First-principles data

The band of the O-H stretch of weakly hydrogen-bonded OH bonded to Si (one mode per cell) at the reacting site after the step O-SiMe3* + Sn(NMe2)4 → O-Sn(NMe2)3* + SiMe3(NMe2) (earlier: SiMe3(NMe2) binds at O-H and loses NMe2 as HNMe2) on OH-terminated α-cristobalite SiO2(101) with 4.9 single Si-OH groups per nm² (A_cell = 1.6 nm²) was studied in r²SCAN+rVV10 (remark: not checked against measurements; the product may have lower forms), where its IR intensity per cell with the field normal to the surface equals 5.0 km/mol.